Computed values

At the r2SCAN level, Ta4FeSi [P4/mcc] shows a crystal density of 13.99 g/cm3, a formation energy ΔE_cp relative to the most competing phases of 43 meV/atom, an E_coh of 7.17 eV atom⁻¹ and a DOS(E_F) of 0.69 per eV per atom.
According to r2SCAN, CF₂Y₂ [P-3m1] has a formation energy of -2.70 eV atom⁻¹.
According to HSEsol, Cd₇Mg₁₆Sb₂Te₂₃ [P1] has a theoretical bandgap of 1.74 eV.
According to r2SCAN, helium at an interstitial site in AlAs₂Ir₂KPt₂Zr₂ [R-3m] has a change in the cell's net magnetic moment due to a single helium interstitial of 0.00 Bohr magnetons.
At the r2SCAN level, B₆Mg₄O₁₄ [Fmm2] shows a formation energy of -2.63 eV atom⁻¹.
According to r2SCAN+rVV10, Mn2Ga3Se6 [C2/m] has a formation energy of -0.70 eV atom⁻¹.
According to r2SCAN+rVV10, Al₆As₁₂Ge₂Hg₃Si [I222] has an ionisation energy of a hydrogen-like donor of 6.3 meV, a hydrogenic donor radius of 80.7 Å and an ε_static (point-charge screening) of 14.1.
At the r2SCAN level, GdO₁₂Sc₃Y₂ [Cm] (remark: the magnetic order is undecided) shows a largest atom-resolved magnetic moment of 6.85 Bohr magnetons.
At the r2SCAN+rVV10 level, ordered TiSnW₀.₅Mo₀.₅O₇ [P-1] shows a magnetization M of 0.00 μ_B/atom.
According to r2SCAN, Cs₆Pt₅ [R-3] has a magnetization M of 0.00 μ_B/atom.
According to r2SCAN+U, hematite (iron(III) oxide) has a magnetization M of 0.00 μ_B/atom. In the lab, Fe2O3 (R-3c) shows a saturation moment per atom of 0.002 μB (α (hematite), in a saturating field, along perpendicular to [111], weak ferromagnetic moment of canted antiferromagnet).
According to r2SCAN, CoIr [Pmma] has a formation energy of 0.04 eV atom⁻¹.
At the r2SCAN+rVV10 level, BSZr [Cmcm] shows a formation energy of -1.16 eV atom⁻¹.
According to r2SCAN+rVV10, AgTaS2 [P63mc] has a bulk elastic modulus of 111 GPa.
According to r2SCAN, ordered BaGe₀.₅Si₀.₅N₂ [Cmc2₁] has a bulk elastic modulus of 100 GPa.
At the HSE06 level, Mo₃O₈Zn₂ [P6₃mc] shows a magnetization M of 0.00 μ_B/atom.
At the G0W0 with the Bethe-Salpeter equation (from r2SCAN) level, Zr3O3N2 [Cmcm] shows an energy of the lowest-lying direct excitonic state at the G₀W₀+BSE level of 4.13 eV and a theoretical exciton binding energy E_b accounted for in the optical band gap of 0.43 eV.
According to a fit to the RPA's screening (on r2SCAN's bands), Na2LiAgO2 [Ibam] has a range-separation parameter of the model dielectric function of 1.24 Å⁻¹.
At the r2SCAN level, the (012) surface of orthorhombic CaTiO3 [Pnma] shows a γ_surf of 1.26 J/m2.
According to HSE06, BNaO₄Si [P1] has a theoretical bandgap of 7.44 eV.
At the r2SCAN level, ClPS₂Zn₄ [I-42m] shows a theoretical direct band gap of 2.47 eV.
At the r2SCAN level, InNiTb [P-62m] shows a shear modulus G of 30 GPa and a Young modulus of 82 GPa.
At the r2SCAN level, N₃Sc₂Zr₂ [C2/m] shows a shear modulus G of 115 GPa and a Young modulus of 284 GPa.
At the r2SCAN+rVV10 level, InNaS₆Se₂Sn₃ [P-3m1] shows a bulk elastic modulus of 31 GPa.
At the HSE06, as a correction to r2SCAN+rVV10 level, the (011) surface plane of lithium dichromate [C2/c] (remark: about 0.5 eV less on a face of like energy) shows an ionisation energy calculated with HSE06 of 9.24 eV and a HSE06 electron affinity of the most stable surface of 5.42 eV.
At the r2SCAN level, the (11-3) surface of SrCaMgTeO6 [Pc] shows a γ_surf of 1.44 J/m2.
According to r2SCAN, Ag₂AsCuS₄ [Pmn2₁] has a crystal density of 4.79 g/cm3, a formation energy ΔE_cp relative to the most competing phases of 25 meV/atom and an E_coh of 3.22 eV atom⁻¹.
According to HSEsol, Al₂Nb₆O₁₁ [P-3m1] has a formation energy of -2.69 eV atom⁻¹.
According to r2SCAN, Co₃GaSc₂ [P6₃/mmc] has a formation energy of -0.40 eV atom⁻¹.
At the r2SCAN level, NbO₆YZr [Pban] shows a crystal density of 5.72 g/cm3, a formation energy ΔE_cp relative to the most competing phases of 26 meV/atom and an E_coh of 7.23 eV atom⁻¹.
According to r2SCAN, a neutral vacancy on the strontium sublattice in As₄Ge₂Sr₃ [C2/c] has a change in net spin moment caused by a single vacancy of 0.00 Bohr magnetons.
According to r2SCAN+rVV10, BaS₄SiTl₂ [P2₁/c] has a formation energy of -1.18 eV atom⁻¹.